Calculated properties

Crystal & Symmetry & System & Theory & Remark & Electron band mass [mₑ] \\
\hline
Pb₃Mg₂S₃Se₂ & Imm2 & ε_biax = -1% in the (001) plane & DFT-r2SCAN & - & 0.31 \\
RbBrCl₂ & R3̄m & ε_biax = -1% in the (0001) plane & rMGGAC & - & 1.43 \\
strontium cobalt hydride (Sr₂CoH₅) & I4mm & - & mBJ & doubtful & 1.05 \\
Al3BN4 & Imm2 & - & SCAN & - & 0.44 \\